First-principles data

- monoclinic HfO2 (space group P21/c), N on O's site next to Sc on Hf's site, charge -1, spin 1/2, on the O site with 4 Hf at a mean 2.20 Å, about C1 symmetry, nucleus: O with 4 Hf at 2.12 to 2.29 Å, 2.61 Å from the atom with the most spin: hybrid DFT (HSE06) (remark: this charge is never the stable one) isotropic ¹⁷O hyperfine coupling a -10.7 MHz, axial ¹⁷O hyperfine coupling b (A∥ = a + 2b) -4.27 MHz, net spin on the atom (in its Voronoi cell) 0.024 electrons, net s spin on the atom (in its PAW sphere) 0.001 electrons, net p spin on the atom (in its PAW sphere) 0.020 electrons
- monoclinic ZrO2, iron atom occupying a zirconium lattice site, q = -1, S = 5/2, without phonon–carrier scattering, orientational average: HSE06 (partly with r²SCAN force constants) + T-matrix and Boltzmann transport (remark: the same calculation in r2SCAN missed its lab check on dopants that give free carriers; the defect's scattering is probably a little low; leaves out scattering by the defect's spin or reorientation; the host's anharmonic force constants fit less well than usual) threshold defect concentration (lowering the lattice thermal conductivity at 300 K by 10%) 6.6e+19 cm⁻³
- (101) surface of α-cristobalite SiO2 with a single-silanol density of 4.9 nm⁻², surface O atom (bonded to H and Si, and to Mn of the adsorbate; 0.1 Å above the adsorbate-free surface's top heavy atom) beside the adsorbed product of the step O-H* + MnCp2 → O-Mn(C5H5)* + CpH, adsorption density 0.61 nm⁻²: r²SCAN ΔSCF on r²SCAN+rVV10 geometries (remark: its lab check passed, but had no case like this; the product may have lower forms) core-level O 1s binding energy (from the vacuum level of the adsorbate-free surface, calibrated to one measured line) 539.20 eV, core-level O 1s binding-energy shift (relative to the substrate's own line) 1.23 eV, initial-state part of the O 1s shift (relative to the substrate's own line) 1.03 eV, final-state (screening) part of the O 1s shift (relative to the substrate's own line) 0.20 eV
- cubic ordered ZnSe0.25S0.75 (space group P-43m), ruthenium atom occupying a zinc lattice site, chemically ordered alloy: DD-RSH-CAM zero phonon line (hole capture at charge -1) 2.60 eV, relaxation energy (hole capture at charge -1) 0.23 eV, mean phonon energy (hole capture at charge -1) 29 meV, lower bound on the Huang Rhys factor (hole capture at charge -1) 8.0, classical barrier to nonradiative capture (hole capture at charge -1) 5.99 eV, emission peak if radiative (hole capture at charge -1) 2.37 eV